Calculated properties

compound; system; functional; remark; Bader charge on the reacting O atom in the transition state [e]; Bader charge on the reacting Ru atom in the transition state [e]; Bader charge on the reacting C atom in the transition state [e]
OH-terminated amorphous SiO2 (4.1 OH nm⁻²); "reaction [CHO2]* + Ru(tmm)(CO)3 → [CHO2]Ru(tmm)(CO)2* + CO (Ru(tmm)(CO)3 = tricarbonyl(trimethylenemethane)ruthenium) at a full inhibitor layer of HCOOH (bound by HCOOH + OH* → CHO2* + H2O; 4.1 per nm²), 1.45 nm² periodic slab model"; r²SCAN+rVV10; "an unconfirmed saddle; one patch of a glass that a learned potential made; the slab has a lower form"; -1.21; 0.88; 1.13